Simulation summary

When La8Ge3Se4S (space group No. 166) is calculated with r2SCAN+rVV10, the field gradient Vzz (Ge) is 0.81 ×10²¹ V/m², the field gradient's asymmetry (Ge) is 0.98, the quadrupole coupling size (Ge) is 3.84 MHz, the highest NQR line (Ge) is 0.587 MHz, the field gradient Vzz (S) is 0.89 ×10²¹ V/m² and the field gradient's asymmetry (S) is 0.00.

When Ca5Pd4In (space group No. 123) is calculated with r2SCAN, the field gradient Vzz (In) is -2.78 ×10²¹ V/m², the field gradient's asymmetry (In) is 0.00, the quadrupole coupling size (In) is 52.0 MHz and the highest NQR line (In) is 8.66 MHz.

When BaGaAlSe4 (space group No. 125) is calculated with r2SCAN+rVV10, the field gradient Vzz (Ba) is 5.92 ×10²¹ V/m², the field gradient's asymmetry (Ba) is 0.00, the quadrupole coupling size (Ba) is 33.8 MHz, the highest NQR line (Ba) is 16.9 MHz, the field gradient Vzz (Ga) is -1.70 ×10²¹ V/m² and the field gradient's asymmetry (Ga) is 0.00.

When AgHf4N3 (space group No. 166) is calculated with r2SCAN, the field gradient Vzz (Ag) is -11.5 ×10²¹ V/m² and the field gradient's asymmetry (Ag) is 0.00.

When ZrPdZn (space group No. 71) is calculated with r2SCAN, the field gradient Vzz (Zr) is 8.69 ×10²¹ V/m², the field gradient's asymmetry (Zr) is 0.18, the quadrupole coupling size (Zr) is 37.0 MHz, the highest NQR line (Zr) is 11.0 MHz, the field gradient Vzz (Pd) is 9.47 ×10²¹ V/m² and the field gradient's asymmetry (Pd) is 0.23.

We ran r2SCAN on AcInO3 (space group No. 62) and found that its field gradient Vzz (In) is 1.28 ×10²¹ V/m², its field gradient's asymmetry (In) is 0.77, its quadrupole coupling size (In) is 23.9 MHz, its highest NQR line (In) is 3.78 MHz, its field gradient Vzz (Ac) is -26.7 ×10²¹ V/m² and its field gradient's asymmetry (Ac) is 0.11.

When K2USi6O15 (space group No. 15) is calculated with r2SCAN+U, the field gradient Vzz (K) is 1.13 ×10²¹ V/m², the field gradient's asymmetry (K) is 0.63, the quadrupole coupling size (K) is 1.65 MHz and the highest NQR line (K) is 0.875 MHz.

When Ir5Zn2GeB2 (space group P4/mbm) is calculated with r2SCAN, the field gradient Vzz (Zn) is 2.93 ×10²¹ V/m², the field gradient's asymmetry (Zn) is 0.52, the quadrupole coupling size (Zn) is 8.65 MHz, the highest NQR line (Zn) is 2.48 MHz, the field gradient Vzz (Ge) is 9.27 ×10²¹ V/m² and the field gradient's asymmetry (Ge) is 0.00.